DFT results

Calculations on orthorhombic KCr3TaO9 (Pmn2_1, orthorhombic) with PBE+U yield a net moment of 0.43 μB/atom.

With PBE+U, we obtain for triclinic Ba2Mn2VF12 (P-1, triclinic) a net moment of 0.65 μB/atom.

With DFT (LDA), we obtain for FePd2Ni3 (P4mm) (on the lattice of FeCo2Ni3) a net moment of 0.78 μB/atom.

Calculations on monoclinic CrFe2P12 (P2_1/c, monoclinic) with DFT-PBE yield a net moment of 0.13 μB/atom.